We ran LAK on ordered In$_{0.75}$Ga$_{0.25}$Se$_{0.25}$S$_{0.75}$ (Pm) and found that its hole mass (harmonic mean over directions) is 0.732 m_e. We ran HSE06 on Au1 Ti1 Zr2 (P4/mmm) and found that its density of states within about 0.2 eV of the Fermi level is 0.629 states/eV per atom, its mean Fermi velocity is 2.995 10⁵ m/s, its shear modulus (Hill average) is 55.84 GPa, its Young's modulus (Hill average) is 145.3 GPa, its elastic constant C11 is 189.8 GPa and its elastic constant C12 is 66.68 GPa.